Simulation summary

Compound, Symmetry, Case, Theory, Remark, Result
Ti2W5, Fmmm, -0.75% biaxial strain in the (001) plane, r2SCAN, -, DOS near EF (about ±0.2 eV) 0.843 states/eV per atom; E_strained − E_unstrained 2.826 meV atom⁻¹; ⟨σ∥⟩ (tension positive) -3.504 GPa
ZrPt6Cu, P4/mmm, P = 4 GPa, vdW-DF-C09, -, DOS near EF (about ±0.2 eV) 0.855 states/eV per atom
Co3Pt2, P-3m1, -0.75% biaxial strain parallel to (0001), PBEsol, doubtful, DOS near EF (about ±0.2 eV) 0.930 states/eV per atom; spin polarisation near the Fermi level -36.45 %; largest local magnetic moment (spin contribution) 1.859 μB; E_strained − E_unstrained 2.525 meV atom⁻¹
PtNi3Si2, P-6m2, -, SCAN, -, DOS near EF (about ±0.2 eV) 0.522 states/eV per atom
Ti4CrN4, I4/m, +2.4% biaxial strain parallel to (001), PBEsol, -, DOS near EF (about ±0.2 eV) 0.440 states/eV per atom; spin polarisation near the Fermi level -28.52 %; largest local magnetic moment (spin contribution) 0.875 μB; E_strained − E_unstrained 19.66 meV atom⁻¹; ⟨σ∥⟩ (tension positive) 11.96 GPa
Hf2ZrO, Cc, +0.5% biaxial strain parallel to (001), HISS, -, DOS near EF (about ±0.2 eV) 0.203 states/eV per atom; E_strained − E_unstrained 0.870 meV atom⁻¹; ⟨σ∥⟩ (tension positive) 1.571 GPa
HfZrTaSe6, R3, -, r²SCAN+D3(BJ), -, DOS near EF (about ±0.2 eV) 0.404 states/eV per atom
Rh7Co, Fm-3m, -, HSE06, not the ground state, DOS near EF (about ±0.2 eV) 0.675 states/eV per atom; spin polarisation near the Fermi level 4.83 %; Voigt–Reuss–Hill shear modulus 153.1 GPa; VRH Young's modulus 384.6 GPa; elastic modulus C11 410.8 GPa; elastic modulus C12 188.3 GPa
GeSc2Te4, R3m, -, rev-vdW-DF2, -, DOS near EF (about ±0.2 eV) 0.228 states/eV per atom
WPt3, Pm-3n, -, PBEsol, -, DOS near EF (about ±0.2 eV) 0.317 states/eV per atom
Rh3CuAl2, P3m1, -, HSE06, -, DOS near EF (about ±0.2 eV) 0.370 states/eV per atom; Voigt–Reuss–Hill shear modulus 82.31 GPa; VRH Young's modulus 214.3 GPa; elastic modulus C11 321.0 GPa; elastic modulus C12 108.6 GPa; elastic modulus C13 103.3 GPa
NbTiMoSe6, P3m1, at the lattice parameters of NbTiMoS6, r²SCAN+rVV10, -, DOS near EF (about ±0.2 eV) 0.390 states/eV per atom
TiNb2CoCu6, P4mm, -, SCAN, -, DOS near EF (about ±0.2 eV) 0.741 states/eV per atom
Nb3Fe, P4/mmm, -, PBEsol, -, DOS near EF (about ±0.2 eV) 0.749 states/eV per atom; mean Fermi velocity ⟨vF⟩ 4.387 10⁵ m/s; spin polarisation near the Fermi level 17.42 %; largest local magnetic moment (spin contribution) 0.601 μB
Heusler FeCo2Ge, -, -3% biaxial strain parallel to (110), SOGGA, "doubtful: the average over energy may be far from the value at the Fermi level itself, and can even change the other way", DOS near EF (about ±0.2 eV) 1.107 states/eV per atom
Cd6Ag2Ga, P-3m1, -, PBEsol, -, DOS near EF (about ±0.2 eV) 0.286 states/eV per atom
BaSnAs, P21/m, -, TM, doubtful, DOS near EF (about ±0.2 eV) 0.523 states/eV per atom
Eu2PBr, R-3m, -, BEEF-vdW, "doubtful: the average over energy may be far from the value at the Fermi level itself, and can even change the other way", DOS near EF (about ±0.2 eV) 1.705 states/eV per atom
Zr4MoN5, R-3m, -, LDA (VWN), -, DOS near EF (about ±0.2 eV) 0.460 states/eV per atom
HfTi3CrC5, R3m, -1.5% biaxial strain parallel to (0001), SCAN+rVV10, -, DOS near EF (about ±0.2 eV) 0.263 states/eV per atom; E_strained − E_unstrained 8.568 meV atom⁻¹; ⟨σ∥⟩ (tension positive) -8.879 GPa
Mn2Pt5Co, P3m1, -, r2SCAN, -, DOS near EF (about ±0.2 eV) 0.616 states/eV per atom; spin polarisation near the Fermi level 13.63 %; largest local magnetic moment (spin contribution) 3.998 μB
cubic ZrCuF6, Fm-3m, -, LAK, "doubtful: the average over energy may be far from the value at the Fermi level itself, and can even change the other way", DOS near EF (about ±0.2 eV) 0.544 states/eV per atom
FePtNi2, P4/mmm, -, PBEsol+SOC, -, DOS near EF (about ±0.2 eV) 0.914 states/eV per atom; largest local magnetic moment (spin contribution) 2.954 μB; maximum absolute site-resolved orbital moment m_orb 0.075 μB
C15 NbCr2, Fd-3m, +1% uniaxial strain along [110], r2SCAN, -, DOS near EF (about ±0.2 eV) 1.014 states/eV per atom; E_strained − E_unstrained 0.654 meV atom⁻¹; uniaxial stress (tension positive) 1.660 GPa